Calculated properties

Q: What does r2SCAN give for an ordered alloy with silicon at a site fraction x = 1/8 on the aluminum sublattice of aluminum nitride (AlN) (P63mc) (B4 parent lattice, cell formula Al7SiN8, cell symmetry P3m1, total charge 0, shear plane (10-10), shear direction [-12-10], all other stresses zero)?
A: The Al-N bond length (most elongated bond of this type) under a shear strain of 17.5% is 2.056 Å, the Al-N bond length (most elongated bond of this type) under a shear strain of 21% is 2.071 Å, the Al-N bond length (most elongated bond of this type) under a shear strain of 24.5% is 2.076 Å and the Al-N bond length (most elongated bond of this type) under a shear strain of 28% is 2.056 Å.